- WTaN₂ [#7]: optB88-vdW (remark: doubtful: it includes the strain energy of another functional's geometry) mixing energy relative to WN and TaN in the I41md structure -4.026 meV atom⁻¹